Computed values

a Si dangling bond (backed by three Si) near the interface of Si2N2O on Si(001), 1.0 Å into the Si from interface 2, total charge 0, reaction: Si• + HF → Si-F + H by HISS (remark: one path at one site in one model; an end point may not be fully relaxed; not checked against measurements) -> ΔE_rxn (separated reactants → separated products) 0.48 eV
SiO2 on biaxially strained Si0.75Ge0.25(001) (in-plane lattice constant of Si), Si dangling bond (backed by two Si and one Ge, a centre of the Pb family) near the interface, 0.9 Å into the Si0.75Ge0.25 from interface 1, total charge 0, reaction: Si• + HF → Si-F + H by DFT (r2SCAN) (remark: one path at one site in one model; not checked against measurements) -> ΔE_rxn (separated reactants → separated products) 0.25 eV
threefold-coordinated Si atom with one dangling bond and three O neighbours, near the interface between SiO2 and Si(110), 4.3 Å into the amorphous SiO2 from interface 2, total charge 0, reaction: Si• + HF → Si-F + H by hybrid DFT (HSE06) (remark: one path at one site in one model; may include a change elsewhere in the stack; not checked against measurements) -> ΔE_rxn (separated reactants → separated products) -0.96 eV